DFT results

- Ti_Al substitution at the (112)[1-10] STGB in θ-CuAl2, with 1.21 solute atoms per square nanometre: r2SCAN (remark: not checked against measurements; may include another fault beside the boundary; a lower structure may exist) segregation energy relative to the equivalent site in bulk CuAl2 (negative if bound), most stable site -0.44 eV